Computed values

crystal, case, theory, remark, result
ZnO, "gold incorporated on the zinc sublattice, charge -1, atom: O with 3 Zn at 1.90 to 1.91 Å, 2.7 Å from the defect", DFT-r2SCAN, -, net Bader charge on O in the ground state -1.25 e; defect-induced change in the Bader charge on oxygen 0.02 e
substitutional nitrogen impurity (N_O) in an amorphous oxide of Ga and Zn in the atomic ratio 1:1, "at an O site with original Ga–O bonds of 1.92 and 1.96 Å and Zn–O bonds of 2.00 and 2.21 Å, EF at the CBM, referenced to ½N₂ and ½O₂", HISS, "a learned potential made the glass; not checked against measurements, and a related check on crystals missed; a single hole may be bound too weakly; one site in one model", E_f (q = 0) 5.03 eV
MgO, "niobium incorporated on the magnesium sublattice, most stable geometry for each charge state", DD-r²SCAN, not checked against measurements, "relaxation volume (charge state +1, electron reservoir at the VBM) 7.0 Å^3; V_rel (q = +1, EF = CBM) 17.4 Å^3"
amorphous In-Ga oxide (In:Ga = 1:5), "Ga atom (bonded to 4 O; 1.72 Å from the defect) at an O vacancy (charge +2; the missing O was bonded to 3 Ga; nearest metals Ga at 1.7 Å, Ga at 2.1 Å, Ga at 2.2 Å, Ga at 2.4 Å and Ga at 3.2 Å)", HSE06 on r²SCAN geometries, such values missed their lab check; a learned potential made the glass, ⁷¹Ga NMR quadrupolar coupling parameter C_Q -17.3 MHz